First-principles data

Al_Cu (4-fold site) in α-copper(II) orthovanadate (space group No. 2) (1 in 6) was studied in PBEsol, where its energy of substitution equals -5.39 eV.

Within r2SCAN, the (001) facet of monoclinic NbCuTe2 (niobium copper telluride) (space group No. 11) (20.6 Å film) is found to have a density of states within about 0.2 eV of the Fermi energy of 0.286 states/eV per atom.

Within HSE06, NbVO5 (space group Pnma) (remark: doubtful: it includes the strain energy of another functional's geometry) is found to have an E_form of -2.67 eV/atom.

Within r2SCAN, a (001) film of Zr2ZnC (about 9 Å thick (on the ordered crystal's own axes), with Li for the outermost Zn) is found to have an electron work function of 3.49 eV.